DFT results

compound & space group & theory & remark & result \\
\hline
Nb$_{3}$Mo$_{3}$SnSi & R3, rhombohedral & DFT (r2SCAN) & - & bulk modulus 213 GPa \\
Hg$_{2}$CdTe$_{2}$Se(110) & Cmc2$_{1}$, orthorhombic & DFT (r2SCAN) & - & surface energy 0.15 J/m² \\
MoCr$_{5}$ & Cmmm, orthorhombic & DFT (r2SCAN) & - & width of the hyperbolic range of photon energy 0.00 eV; chroma C* 0.0; lightness L* 80.3; redness a* 0.00; yellowness b* 0.0; least plasma energy over polarisations 2.92 eV \\
1T-titanium diselenide & - & r2SCAN+D4, for the best-conducting or the mean polarisation & above a zero of ε1 at 0.35 eV that is too damped to count & energy of the lowest plasmon for the best-conducting or the mean polarisation 6.97 eV \\